{"formula": "UNi4Sn", "sg": "F-43m", "case": "neutral Ni vacancy defect, 24-atom simulation cell", "xc": "DFT-PBEsol", "remark": "doubtful", "total spin moment per cell [μB]": 2.472}
{"formula": "Mg3N2", "sg": "Ia-3", "case": "Co substituting for Mg, 1 in 24", "xc": "DFT-r2SCAN", "total spin moment per cell [μB]": 3, "largest on-site spin moment [μB]": 2.356}
{"formula": "ordered InP0.625As0.375", "sg": "Cm", "case": "Fe at the In position (site 5 of 6), substituted fraction x = 1/16", "xc": "r²SCAN+rVV10", "total spin moment per cell [μB]": 5, "largest on-site spin moment [μB]": 3.587}
{"formula": "MgCoCrS4", "sg": "Imma", "case": "Nb at the Cr position, substituted fraction x = 1/4", "xc": "mTASK", "total spin moment per cell [μB]": 19, "largest on-site spin moment [μB]": 3.411}
{"formula": "CoSeBr", "sg": "P-1", "case": "Bi substituting for Se, 1 in 12", "xc": "DFT-r2SCAN", "total spin moment per cell [μB]": 1, "largest on-site spin moment [μB]": 0.603}
{"formula": "Ga4Al3N7", "sg": "Cm", "case": "Mn at the Al position (site 2 of 3), 16.7% Mn substitution", "xc": "TM", "total spin moment per cell [μB]": 0.000, "largest on-site spin moment [μB]": 0.020}
{"formula": "Hf2ZrS4Se2", "case": "vanadium at the Zr position in a sheet, substituted fraction x = 1/4", "xc": "r²SCAN+rVV10", "total spin moment per cell [μB]": 1, "largest on-site spin moment [μB]": 1.078}
{"formula": "alpha-germanium nitride", "case": "Cu at the Ge position (site 2 of 2), substituted fraction x = 1/12", "xc": "DFT (LDA)", "remark": "doubtful: the moment doesn't fit the electron count, so bands are partly filled on this k-mesh", "total spin moment per cell [μB]": 2.556, "largest on-site spin moment [μB]": 0.621}
{"formula": "NaCaLaF6", "sg": "P3", "case": "neutral F vacancy defect (next to 2 Ca, 8 F, 1 La and 1 Na), 27-atom simulation cell", "xc": "DFT-r2SCAN", "total spin moment per cell [μB]": 1, "largest on-site spin moment [μB]": 0.105}
{"formula": "Te4O9", "sg": "R-3", "case": "Au substituting for Te (6-fold site), 1 in 8", "xc": "DFT (LDA)", "total spin moment per cell [μB]": 0.966, "largest on-site spin moment [μB]": 0.060}
{"formula": "Sc3MnAl3Si2", "sg": "P31m", "case": "neutral Sc vacancy defect, 27-atom simulation cell", "xc": "GAM", "remark": "not the ground state; doubtful", "total spin moment per cell [μB]": 8.361}
{"formula": "hexagonal lithium peroxide", "case": "As at the O position, 25% As substitution", "xc": "DFT-r2SCAN", "remark": "doubtful: the moment doesn't fit the electron count, so bands are partly filled on this k-mesh", "total spin moment per cell [μB]": 0.876, "largest on-site spin moment [μB]": 0.456}